{"formula": "Mn4ZnN3", "sg": "P6_3/mmc", "xc": "DFT-r2SCAN", "electronic density of states near the Fermi level (within about 0.4 eV) [states/eV per atom]": 0.526, "spin polarization ratio near the Fermi energy [%]": 20.66, "maximum spin magnetic moment on a single atom [Bohr magnetons]": 3.006}